amorphous Ga-Zn-O with Ga:Zn = 1:1, Ga atom (bonded to 4 O; 2.46 Å from the defect) at interstitial H (charge -1; as a hydroxyl; nearest metals Zn at 2.2 Å, Ga at 2.5 Å, Zn at 2.5 Å, Zn at 2.7 Å and Ga at 3.0 Å) by HSE06 on r2SCAN geometries (remark: such values missed their lab check; a learned potential made the glass; metals trap two of the electrons) => ⁷¹Ga quadrupolar coupling constant C_Q 15.3 MHz
amorphous In-Ga-O with In:Ga = 1:1, Ga atom (bonded to 4 O at 1.83 to 1.88 Å) (the highest in coupling of 3 such), defect-free, quenched sample 8 by r2SCAN with semicore states (remark: such values missed their lab check; a learned potential made the glass) => ⁷¹Ga quadrupolar coupling constant C_Q 33.3 MHz
amorphous Ga-Zn-O with Ga:Zn = 2:1, Ga atom (bonded to 4 O; 3.38 Å from the defect) at an O vacancy (charge 0; the missing O was bonded to 2 Ga and 1 Zn; nearest metals Zn at 1.5 Å, Ga at 1.6 Å, Ga at 1.8 Å, Ga at 3.1 Å and Ga at 3.3 Å) by LAK on r2SCAN geometries (remark: such values missed their lab check; a learned potential made the glass) => ⁷¹Ga quadrupolar coupling constant C_Q 12.8 MHz
amorphous indium gallium zinc oxide with an atomic ratio of In:Ga:Zn = 3:1:1, Ga atom (bonded to 4 O; 2.87 Å from the defect) at interstitial H (charge -1; as H on metal; nearest metals In at 1.7 Å, Ga at 2.4 Å, Ga at 2.9 Å, In at 2.9 Å and In at 3.2 Å) by HSE06 on r2SCAN geometries (remark: such values missed their lab check; a learned potential made the glass; usually not the lowest form at this charge) => ⁷¹Ga quadrupolar coupling constant C_Q -12.5 MHz